First-principles data

formula; system; functional; remark; result
a stack of MoS2, MoS2 and WS2 (bottom to top) in AbA CaC BcB stacking; sites lettered from the bottom, anions in capitals, strained to a common lattice; rev-vdW-DF2; not checked against measurements; "VBM energy with the top-side vacuum level set to zero -5.465 eV; CBM vs. vacuum (top surface) -4.354 eV"
5-layer WS2 with AbA BcB AbA CaC AbA stacking; stacking order: bottom → top, anions: uppercase; optB86b-vdW; not checked against measurements; "VBM energy with the top-side vacuum level set to zero -5.316 eV; CBM vs. vacuum (top surface) -4.217 eV"
ML InSe/ML Al2Te3 vdW heterostructure (Al2Te3 in the polar α-In2Se3 phase); 1×1 InSe on the tetrahedral side of a 1×1 polar layer strained to match, P toward InSe; rev-vdW-DF2 with spin-orbit coupling; "not checked against measurements; rough, as the gap is nearly or fully closed"; "VB edge position at Γ relative to E_vac on the upper side -4.590 eV; VBM weight on layer 1 from the bottom 17 %; VBM weight on layer 2 from the bottom 83 %; EC(Γ) − E_vac,top -4.589 eV; layer 1 character of the conduction-band minimum (bottom layer = 1) 100 %; layer 2 character of the conduction-band minimum (bottom layer = 1) 0.00 %"
anti-aligned PtSe2-on-ZrS2 bilayer in the AbC AcB registry; bottom-up stacking notation, uppercase anions, strained into a commensurate 1×1 cell; r2SCAN+rVV10; not checked against measurements; "valence band edge vs. the vacuum level above the top surface (at 0.14 of the way along Γ→K) -5.951 eV; VBM weight on layer 1 from the bottom 2 %; VBM weight on layer 2 from the bottom 98 %; energy of the conduction band bottom at M with the top-side vacuum level set to zero -5.277 eV; layer 1 character of the conduction-band minimum (bottom layer = 1) 99 %; layer 2 character of the conduction-band minimum (bottom layer = 1) 1 %"